DFT results

[Ca(C4H4O6)(OH)(H2O)4]⁻ dissolved in water, distorted octahedral, singlet, ligand bound by 1 carboxyl O, protonated at alcohol O ×2; ligand, in any protonation state: L-tartrate
functional: ωB97M-V/SMD//B3LYP-D4 with no outer waters
highest occupied orbital eigenvalue ε_H: -9.679 eV
E_LUMO (possibly a diffuse state): 0.607 eV
continuum-model energy of solvation: -365.5 kJ mol⁻¹
dipole moment about the center of mass: 12.51 D

chlorinated (-111)-oriented slab of monoclinic HfO2 with 9.2 × 10¹⁴ chlorine atoms per cm², ligand transfer Cl* + HCOOH → HCOO* + HCl, which hands HCOO to a top Hf atom (originally bonded to 4 O and 3 Cl), A = 1.31 nm² per surface cell
functional: r2SCAN+rVV10
remark: a far lower form of the product probably exists; includes the strain of a crowded layer; the product has a lower form
d_O-Hf (new bond, product): 2.21 Å

zinc-blende GaP in F-43m, Mg on Ga's site next to interstitial H, charge -1, spin 1/2, about Cs symmetry, nucleus: Ga with 4 P at 2.32 to 2.37 Å, 7.76 Å from the atom with the most spin
functional: PBEsol on HSE06 geometries
remark: this charge is never the stable one
Voronoi spin population of the atom: 0.019 electrons

Ru2Al3 in I4/mmm, Rh migration by the vacancy mechanism, starting from Rh on Al's site and a vacancy of Al, whose lowest pair has Rh moved to Ru's site, rich limits set by the pure elements or spontaneous vacancies, ignoring other compounds
functional: RPBE on r2SCAN geometries
remark: the same calculation in r2SCAN missed its lab check; an upper bound; diffusion in real samples may be far faster
Ru-rich activation energy for diffusion via equilibrium vacancies: 2.41 eV
Al-rich activation energy for diffusion via equilibrium vacancies: 3.53 eV

clean hexagonal La2O3(0001) after uptake of 7.5 HBr/nm², A = 1.20 nm² per surface cell
functional: r2SCAN+rVV10
remark: a rebuilt layer, which a real surface needn't reach
mean Bader charge before the modification, lifted surface La bonded to 4 Br of the added atoms: 2.09 e
average Bader atomic charge after the modification, for lifted surface La bonded to 4 of the added Br: 2.08 e
average length on the unmodified surface of the back bonds to O that stay intact, for surface La later lifted and bonded to 4 added Br: 2.597 Å
avg. La–O backbond length, post-modification (intact bonds only, raised surface La with 4 added Br attached): 2.358 Å

Pca2_1 ZrO2 (100) slab in vacuum (6 cation layers), polar along c, 1×2 lateral cell, bare faces, Ta–N co-doping (1 Ta for Zr, 1 N for O) per 51 Å², at the outermost cation layer
functional: r2SCAN+rVV10
remark: not checked against measurements
solution energy, taking up monoclinic TaON and giving off monoclinic ZrO2: -0.026 eV per Ta
change in the vacuum level difference across the slab relative to the undoped slab (surface closer to the dopants minus surface farther away): -0.28 eV

gas-phase reaction TaCl4(NHMe) → TaHCl4 + HN=CH2
functional: transition-state theory on PBE0-D3(BJ)
remark: not checked against measurements; the saddle lies below the separated products
lg(k∞/s⁻¹) at T = 400 °C: -1.9

clean Ir(111), ordered monolayer of the phosphonic acid C6H2F5O3P (R-PO(OH)2 → RPO3H* + ½ H2, R = pentafluorophenyl)
functional: optB88-vdW on rev-vdW-DF2 geometries
remark: not checked against measurements; a thicker slab probably binds a little more strongly; a small difference, which magnifies errors
grafting energy per additional molecule between grafting densities of 2.62 and 3.14 nm⁻² (negative = favourable): -2.6 eV
grafting energy per additional molecule between grafting densities of 3.14 and 3.93 nm⁻² (negative = favourable): -2.5 eV